- Al(C₂H₅)₃ adsorbed on (111)-oriented Al₃Sc with Al/Sc termination after predeposition of 10.3 Sc atoms/nm², A = 1.16 nm²: rev-vdW-DF2 (remark: the surface itself rearranges) minimum bond length from adsorbed-species aluminum to surface scandium 2.75 Å, minimum bond length from adsorbed-species carbon to surface scandium 2.33 Å, minimum bond length from adsorbed-species hydrogen to surface scandium 2.26 Å, length of the Al–C bond in the adsorbed state 2.18 Å, intramolecular C–C bond length of the adsorbed species 1.53 Å